According to RPBE//r²SCAN+rVV10, the reaction Zr* + F* + C2H6(g) → Zr(C2H5)* + HF(g) at a top Zr atom (originally bonded to 6 F; already out on the surface, 6.4 Å from its lattice site) on fluorinated monoclinic ZrO2(-111), with 18.0 F per nm² (in a rebuilt form of the surface, 1.33 nm² cell) (remark: not checked against measurements; includes a rearrangement of the surface; the surface has many rebuilt forms, and lower ones may exist; the surface is metastable, as it has a lower form) has a ΔE_rxn for the ligand-uptake step of 4.47 eV.